crystal; symmetry; system; theory; remark; result; experimental value
6-fold site of α-AlF3(01-12); -; ligand transfer F* + Ga(CH3)3 → CH3* + GaF(CH3)2, which hands CH3 to a top Al atom (originally bonded to 6 F), 1.92 nm² surface cell; RPBE//r2SCAN+rVV10; not checked against measurements; "reactant adsorption energy before reaction (negative means binding) -0.21 eV; reaction energy from the separated reactants to the separated products 0.70 eV; energy of reaction from the isolated reactants to the adsorbed products, without desorption -0.44 eV; energy of the desorbed gaseous product relative to its adsorbed state 1.14 eV"; -
ordered Hf0.5Zr0.5O2; Pc, #7; point defect C_O, O site, 1 Hf + 2 Zr neighbours at a mean 2.11 Å, net moment 0 μB at charge 0 and 1 μB at charge -1, metastable form at charge -1; DFT-r2SCAN; "one charge is never the lowest (negative U); a lower electronic state was found; one vibration describes it poorly; from an extrapolated curve; such values missed their lab check"; Huang–Rhys factor in charge state -1, starting from the geometry of charge state 0 85; -
C; Fd-3m; O on C's site, net spin 0 μB at charge 0 and 1 μB at charge -1; DFT-HSE06; "the spin is unsure; may be a broken-symmetry spin state"; "charge-state transition level (0/-) referenced to the VBM 4.12 eV; charge-state transition level (0/-) under the CBM 1.18 eV"; C60 (Fm-3m): defect level below the conduction band = 0.3 eV (film, for O, acceptor-like recombination centre)
(101)-oriented alpha-cristobalite SiO2 with a silanol number of 4.9 OH/nm2 (all single silanols); -; "reaction Ga-O-H* + SiMe3(NMe2) → Ga-O-SiMe3* + HNMe2 (next cycle's ligand exchange; following O-H* + GaMe3 → O-GaMe2* + CH4 and then O-GaMe2* + H2O → O-GaMe(OH)* + CH4 and then O-GaMe(OH)* + H2O → O-Ga(OH)2* + CH4; the grafted Ga is bonded to one O and one OH of the surface), 1.63 nm² supercell"; HSE06-D3(BJ)//r2SCAN+rVV10; "not checked against measurements; the starting surface has a lower form"; "reaction energy from separated reactants to separated products -0.74 eV; E_rxn at the preferred site among those considered (non-interacting reactants to non-interacting products) -0.95 eV; E(adsorbed products before desorption) − E(separated reactants) -1.15 eV; energy change on desorption of the product molecule (adsorbed → gas) 0.41 eV"; -
dissociation step *CHCHC → *CHC + *CH on the (0001) facet of Ti5Si3 terminated by both Si and Ti; -; -; rev-vdW-DF2; "this method missed its lab check; the program warned about an electronic state"; forward barrier Ea,fwd, referenced to the adsorbed reactant 1.19 eV; -
amorphous In-Zn-O with In:Zn = 1:5; -; "10 O atoms (those within 4 Å of the defect) at an O vacancy holding one H (charge +1; as H on metal; the missing O was bonded to 4 Zn; nearest metals Zn at 1.9 Å, Zn at 2.0 Å, Zn at 2.0 Å, Zn at 2.6 Å and In at 3.0 Å)"; DFT-r2SCAN; "not checked against measurements; a learned potential made the glass; without the cell's charged background, about 0.2 eV higher per unit of positive charge"; average defect-induced change in the initial-state O 1s binding energy of the same atoms 0.18 eV; -
ordered Ga0.875Al0.125As; F-43m, #216; point defect Nb_Ga, ordered compound, not a random alloy, Wyckoff site 4a, 4 × As at d_avg = 2.46 Å; DFT-r2SCAN; the spin is unsure; "number of unpaired electrons in the +2 charge state 0.0; number of unpaired electrons in the +1 charge state 1; number of unpaired electrons in the 0 charge state 2; μ_Nb in the PAW sphere at defect charge state q = +1 0.73 μ_B; μ_Nb in the PAW sphere at defect charge state q = 0 1.31 μ_B"; -
gaseous Sn(tBu)(NMe2)3; -; name: (tert-butyl)tris(dimethylamido)tin; G0W0@ωB97X-D3(BJ)//ωB97X-D3(BJ); -; binding energy of occupied level 1 counted down from the HOMO, degenerate levels counted once 7.7 eV; -
bare wurtzite ZnO(10-10); -; ordered monolayer of the amine C18H39N (R-NH2 → RNH2*, R = octadecyl), grafting density 3.98 molecules/nm², 2 per simulation cell; BEEF-vdW on rev-vdW-DF2 geometries; not checked against measurements; energy of reaction per attached molecule starting from the unfunctionalised substrate and the gas (negative if downhill) -2.21 eV; -
an adatom of Ga on free-standing monolayer 2H-WSe2; -; -; dielectric-dependent range-separated hybrid r2SCAN; "a charge is only barely stable; such values missed their lab check"; "charge-state transition level (0/-) referenced to the VBM 2.50 eV; charge-state transition level (0/-) under the CBM 0.08 eV; ε(0/-1) vs. vacuum -3.27 eV"; -
reaction Al(dmap)Cl* → Al(dmap)* + Cl* on Al-terminated Ni2Al3(10-11); -; dmap: 1-dimethylamino-2-propoxide; harmonic transition-state theory on optB88-vdW//rev-vdW-DF2; "the same calculation in rev-vdW-DF2 missed its lab check on barriers; an earlier saddle may be higher"; "log10(kf/s⁻¹) at 200 °C 7.6; log10(kf/s⁻¹) at 300 °C 8.4; log10(kf/s⁻¹) at 400 °C 9.0; log10 of the reverse reaction rate per site in s⁻¹ at unit coverages and 300 °C 8.7"; -
amorphous In-Ga-Zn-O (In:Ga:Zn = 3:1:2); -; "O atom (bonded to 2 In and 2 Ga; 3.27 Å from the defect) at an O vacancy (charge +2; the missing O was bonded to 1 In, 2 Ga and 1 Zn; nearest metals Zn at 2.2 Å, Ga at 2.3 Å, Ga at 2.4 Å, In at 2.5 Å and Zn at 3.4 Å)"; DFT-r2SCAN; "such values missed their lab check; a learned potential made the glass"; "electric quadrupole coupling constant C_Q of the O-17 nucleus 3.09 MHz; EFG asymmetry parameter η 0.31"; -
an As vacancy with added NH near the interface of Al2O3 on cation-terminated In0.5Ga0.5As(001); -; 2.0 Å into the In0.5Ga0.5As from interface 1, the upper cation-terminated (001) face of In0.5Ga0.5As against Al2O3; DFT-HSE06; "one site in one model; includes a wider rearrangement of the stack; not checked against measurements"; "EB vs. free NH radical, positive if bound, constant charge +1 4.70 eV; EB vs. free NH radical, positive if bound, constant charge 0 4.13 eV; EB vs. free NH radical, positive if bound, constant charge -1 3.88 eV; E_bind (> 0 for bound) with respect to free NH•, EF at VBM(In0.5Ga0.5As) 4.70 eV; E_bind (gas-phase NH radical reference, >0 = bound), EF at midgap of In0.5Ga0.5As 4.70 eV; binding energy (positive if bound) relative to a free NH radical, Fermi level at the CBM of In0.5Ga0.5As 4.70 eV"; -
amorphous In-Zn-O with In:Zn = 5:1; -; "O atom (bonded to 3 In and 1 Zn; 2.93 Å from the defect) at an O vacancy holding two H (charge +2; as one H on metal and a hydroxyl; the missing O was bonded to 3 In; nearest metals In at 2.0 Å, In at 2.3 Å, In at 2.7 Å, Zn at 2.8 Å and In at 3.5 Å)"; DFT-r2SCAN; "not checked against measurements; a learned potential made the glass; without the cell's charged background, about 0.2 eV higher per unit of positive charge; with the core hole its sign may differ"; "O 1s binding energy shift without final-state effects, relative to the O average in the defect-free film 0.40 eV; O 1s binding energy shift without final-state effects, relative to the same atom in the absence of the defect 0.10 eV"; -
amorphous In-Ga-Zn-O (In:Ga:Zn = 2:1:3); -; "O atom (bonded to 3 In and 1 Ga; 3.67 Å from the defect) at interstitial H (charge +1; as a hydroxyl; nearest metals In at 2.5 Å, In at 2.6 Å, Ga at 2.6 Å, Zn at 2.7 Å and In at 2.7 Å)"; DFT-r2SCAN; "such values missed their lab check; a learned potential made the glass"; "electric quadrupole coupling constant C_Q of the O-17 nucleus 3.49 MHz; EFG asymmetry parameter η 0.85"; -
dissociation of SiF4* into SiF3* and F* on the Si-terminated (112) surface of tetragonal WSi2 precovered with 14.5 Si/nm²; -; surface cell area 1.24 nm²; r2SCAN+rVV10//rev-vdW-DF2; "the same calculation in rev-vdW-DF2 missed its lab check on clean surfaces' barriers; an adsorbed state may be short-lived; the barrier may be far too high, as the path may not begin at the reactant's lowest pose; the search may have missed a lower arrangement of the layer; DFT didn't follow the whole path"; forward barrier Ea,fwd, referenced to the adsorbed reactant 0.76 eV; -
Ru(0001)-(2×2) with 0.25 ML of O in hcp sites; -; "O atom (bonded to H and Si, and to Ru of the surface; donating an H bond to O) of intact adsorbed SiMe3(OH), at a coverage of 0.99/nm²"; r2SCAN ΔSCF on r2SCAN+rVV10 geometries; its lab check passed, but had no case like this; O 1s core-level binding energy relative to EF (calibrated against one experimental peak) 532.36 eV; -
α-Al2O3; R-3c; Mg on Al's site next to interstitial Cu, charge -1, spin 1/2, about C3 symmetry, nucleus: Cu with 2 Al at 2.12 to 2.35 Å and 6 O at 2.14 to 2.18 Å, part of the defect, 2.12 Å from the atom with the most spin; DD-PBE0 on HSE06 geometries; "not checked against measurements; this charge is never the stable one"; ⁶³Cu quadrupole coupling constant CQ -4.16 MHz; -
TiC; Fm-3m, #225; point defect He_i, energetically most favorable site, He dislodges C and takes its place, 6 Ti and 4 C around He, host C moved off regular sites; DFT-r2SCAN; rough, from a coarse k-mesh; relaxation volume 10.1 Å3; -
TaBr adsorbed on Si-terminated TaSi2(10-12) precovered with 3.9 Cl per nm²; -; 1.53 nm² cell; rev-vdW-DF2; the layer rearranges into a higher form than its reference, and a lower one may exist; "shortest Ta–Si bond length between adsorbate and surface 2.53 Å; minimum Ta-Ta bond length between adsorbate and surface 2.94 Å; intramolecular Ta–Br bond length of the adsorbed species 2.44 Å"; -
amorphous In-Ga-O with In:Ga = 1:2; -; "O atom (bonded to 1 In and 2 Ga; 3.83 Å from the defect) at interstitial H (charge -1; as H on metal; nearest metals Ga at 1.8 Å, In at 2.0 Å, In at 2.7 Å, Ga at 3.2 Å and In at 3.4 Å)"; LAK on r2SCAN geometries; "such values missed their lab check; a learned potential made the glass; usually not the lowest form at this charge; the sign means little, as η is near 1"; electric quadrupole coupling constant C_Q of the O-17 nucleus 4.42 MHz; -
Co; P63/mmc, #194; randomly distributed B interstitials, concentration of 6.2 per 100 lattice sites, magnetic moments initialized parallel, no lattice vibrations, isotropic average, spin-up and spin-down channels conducting in parallel; LDA + Kubo-Greenwood on PBEsol geometries; "not checked against measurements; spin mixing could raise it; functionals differ widely on it; many defects may have changed form on relaxing; not fully relaxed"; "ρ_res 23.8 μΩ cm; ratio of residual resistivity ρ0 to defect content 3.8 μΩ cm per % of sites"; -
NbSi2; P6222, #180; C40 structure, (0001)[-12-10] shear, all other stress components relaxed; DFT-r2SCAN; -; "energy increase ΔE relative to the unsheared crystal at 21% shear strain 259.2 meV per atom; energy increase ΔE relative to the unsheared crystal at 21.4% shear strain 268.4 meV per atom; energy increase ΔE relative to the unsheared crystal at 21.9% shear strain 277.4 meV per atom; energy increase ΔE relative to the unsheared crystal at 22.3% shear strain 286.4 meV per atom; energy increase ΔE relative to the unsheared crystal at 22.8% shear strain 294.3 meV per atom; energy increase ΔE relative to the unsheared crystal at 24.5% shear strain 300.0 meV per atom"; -
amorphous ZrF4; -; reaction ZrBr2* + F* + SiBr4(g) → ZrBr3* + SiFBr3(g) at a top Zr atom (originally bonded to 6 F), 1.39 nm² surface cell; ωB97M-V//r2SCAN+rVV10; "not checked against measurements; a state may be metastable; one site of one small amorphous model"; ΔE of ligand uptake 0.34 eV; -